When Al4NSb3 (Cm) is calculated with TPSS, the calculated band gap is 0.00 eV.

When C4H5N3O2 (P1) (at 1.5 GPa) is calculated with r2SCAN+D3(BJ), the calculated band gap is 2.34 eV.

We ran r2SCAN+D3(BJ) on TiSn2S3Se3 (R3) (+2% uniaxial strain along [11-20], other dimensions held) and found that its calculated band gap is 0.28 eV.

When ordered K0.5Li0.5NbO3 (Amm2, #38) is calculated with MS0, the calculated band gap is 2.88 eV.